Simulation summary

Task: estimate the r²SCAN+rVV10 result for KAuI₃ (P2₁/c, no. 14).
Answer: first-order pressure coefficient of the electronic gap -228 meV/GPa, calculated volume deformation potential of the band gap a_V 3.22 eV, calculated volume deformation potential of the minimum direct band gap 3.02 eV and K 14.1 GPa

Task: estimate the r²SCAN+rVV10 result for GeAsTe₃ (P3̄1m, no. 162).
Answer: first-order pressure coefficient of the electronic gap -61.5 meV/GPa, calculated volume deformation potential of the band gap a_V 1.49 eV, calculated volume deformation potential of the minimum direct band gap 3.32 eV and K 24.2 GPa

Q: What does r²SCAN+rVV10 give for OsOF4 (P21/c)?
A: The first-order pressure coefficient of the electronic gap is -19.3 meV/GPa, the calculated volume deformation potential of the band gap a_V is 0.34 eV, the calculated volume deformation potential of the minimum direct band gap is 0.36 eV and the K is 17.9 GPa.

Task: estimate the r2SCAN meta-GGA result for Pr₂Be₂GeO₇ (P4̄2₁m, no. 113) (remark: 4f levels left out).
Answer: first-order pressure coefficient of the electronic gap 18.5 meV/GPa, calculated volume deformation potential of the band gap a_V -2.90 eV, calculated volume deformation potential of the minimum direct band gap -2.90 eV and K 157 GPa

Task: estimate the r²SCAN+rVV10 result for C12H10Cl3N2Sb (P-1).
Answer: first-order pressure coefficient of the electronic gap -69.1 meV/GPa, calculated volume deformation potential of the band gap a_V 0.90 eV, calculated volume deformation potential of the minimum direct band gap 0.80 eV and K 13.1 GPa

Task: estimate the r2SCAN meta-GGA result for NaCrTiS₄ (Cm, no. 8).
Answer: first-order pressure coefficient of the electronic gap -22.7 meV/GPa, calculated volume deformation potential of the band gap a_V 0.92 eV, calculated volume deformation potential of the minimum direct band gap 0.92 eV, d ln μ/d ln V of the magnetic moment μ 0.13 and K 40.3 GPa

Task: estimate the r²SCAN+rVV10 result for (ClO2)GeF5 (C2221).
Answer: first-order pressure coefficient of the electronic gap 87.9 meV/GPa, calculated volume deformation potential of the band gap a_V -2.80 eV, calculated volume deformation potential of the minimum direct band gap -2.56 eV and K 31.8 GPa

Task: estimate the r²SCAN+rVV10 result for Li2SeO3 (P-1).
Answer: first-order pressure coefficient of the electronic gap -64.0 meV/GPa, calculated volume deformation potential of the band gap a_V 1.58 eV, calculated volume deformation potential of the minimum direct band gap 0.68 eV and K 24.6 GPa

Q: What does r²SCAN+U give for BaNi₃V₂O₈(OH)₂ (R3̄m, no. 166)?
A: The first-order pressure coefficient of the electronic gap is -36.1 meV/GPa, the calculated volume deformation potential of the band gap a_V is 3.68 eV, the calculated volume deformation potential of the minimum direct band gap is 3.64 eV, the d ln μ/d ln V of the magnetic moment μ is 0.07 and the K is 102 GPa.

Task: estimate the r2SCAN meta-GGA result for ScSe₂ (C2/m, no. 12).
Answer: first-order pressure coefficient of the electronic gap -5.7 meV/GPa, calculated volume deformation potential of the band gap a_V 0.38 eV, calculated volume deformation potential of the minimum direct band gap 0.27 eV and K 66.3 GPa

Q: What does r²SCAN+U give for MnIn(BO₃)₂ (P1̄, no. 2)?
A: The first-order pressure coefficient of the electronic gap is -2.2 meV/GPa, the calculated volume deformation potential of the band gap a_V is 0.34 eV, the calculated volume deformation potential of the minimum direct band gap is 0.30 eV, the d ln μ/d ln V of the magnetic moment μ is 0.29 and the K is 157 GPa.

Task: estimate the r2SCAN meta-GGA result for La2(CN2)3 (R-3c).
Answer: first-order pressure coefficient of the electronic gap 31.9 meV/GPa, calculated volume deformation potential of the band gap a_V -1.95 eV, calculated volume deformation potential of the minimum direct band gap -2.52 eV and K 61.0 GPa

Task: estimate the r2SCAN meta-GGA result for NiTiVS₄ (Cm, no. 8).
Answer: first-order pressure coefficient of the electronic gap -16.3 meV/GPa, calculated volume deformation potential of the band gap a_V 1.32 eV, calculated volume deformation potential of the minimum direct band gap 1.21 eV, d ln μ/d ln V of the magnetic moment μ 0.86 and K 81.2 GPa

Task: estimate the r2SCAN meta-GGA result for Mg₃(AsO₄)₂ (P2₁/c, no. 14).
Answer: first-order pressure coefficient of the electronic gap 53.3 meV/GPa, calculated volume deformation potential of the band gap a_V -3.59 eV, calculated volume deformation potential of the minimum direct band gap -3.79 eV and K 67.3 GPa

Q: What does r2SCAN meta-GGA give for LaMg2NbN4 (Pmn21)?
A: The first-order pressure coefficient of the electronic gap is 11.4 meV/GPa, the calculated volume deformation potential of the band gap a_V is -1.24 eV, the calculated volume deformation potential of the minimum direct band gap is -1.32 eV and the K is 109 GPa.

Q: What does r2SCAN meta-GGA give for BaRhF₅ (P2₁2₁2₁, no. 19)?
A: The first-order pressure coefficient of the electronic gap is 22.5 meV/GPa, the calculated volume deformation potential of the band gap a_V is -1.22 eV, the calculated volume deformation potential of the minimum direct band gap is -1.26 eV and the K is 54.5 GPa.

Q: What does r²SCAN+rVV10 give for CuSiF₆·4H₂O (P2₁/c, no. 14)?
A: The first-order pressure coefficient of the electronic gap is -23.2 meV/GPa, the calculated volume deformation potential of the band gap a_V is 0.72 eV, the calculated volume deformation potential of the minimum direct band gap is 0.79 eV, the d ln μ/d ln V of the magnetic moment μ is 0.00 and the K is 30.9 GPa.

Q: What does r²SCAN+rVV10 give for GaAlSb₂ (R3m, no. 160)?
A: The first-order pressure coefficient of the electronic gap is 83.6 meV/GPa, the calculated volume deformation potential of the band gap a_V is -4.74 eV, the calculated volume deformation potential of the minimum direct band gap is -4.74 eV and the K is 56.6 GPa.

Task: estimate the r²SCAN+rVV10 result for ThTe₃ (P2₁/m, no. 11).
Answer: first-order pressure coefficient of the electronic gap -194 meV/GPa, calculated volume deformation potential of the band gap a_V 4.96 eV, calculated volume deformation potential of the minimum direct band gap 4.89 eV and K 25.6 GPa

Q: What does r²SCAN+rVV10 give for MnN₂F₂ (C2/m, no. 12)?
A: The first-order pressure coefficient of the electronic gap is 62.6 meV/GPa, the calculated volume deformation potential of the band gap a_V is -1.14 eV, the calculated volume deformation potential of the minimum direct band gap is -1.25 eV, the d ln μ/d ln V of the magnetic moment μ is 0.00 and the K is 18.2 GPa.

Task: estimate the r²SCAN+U result for LiFeSi₂O₆ (C2/c, no. 15).
Answer: first-order pressure coefficient of the electronic gap -3.7 meV/GPa, calculated volume deformation potential of the band gap a_V 0.43 eV, calculated volume deformation potential of the minimum direct band gap -0.35 eV, d ln μ/d ln V of the magnetic moment μ 0.03 and K 116 GPa

Task: estimate the r²SCAN+rVV10 result for C10H9NO5S (P-1).
Answer: first-order pressure coefficient of the electronic gap -87.9 meV/GPa, calculated volume deformation potential of the band gap a_V 0.96 eV, calculated volume deformation potential of the minimum direct band gap 0.71 eV and K 10.9 GPa

Task: estimate the r2SCAN meta-GGA result for PdV₂S₄ (P1̄, no. 2).
Answer: first-order pressure coefficient of the electronic gap -81.8 meV/GPa, calculated volume deformation potential of the band gap a_V 4.64 eV, d ln μ/d ln V of the magnetic moment μ 0.83 and K 56.7 GPa

Q: What does r²SCAN+rVV10 give for KYGeS4 (P21)?
A: The first-order pressure coefficient of the electronic gap is -56.8 meV/GPa, the calculated volume deformation potential of the band gap a_V is 1.60 eV, the calculated volume deformation potential of the minimum direct band gap is 0.26 eV and the K is 28.1 GPa.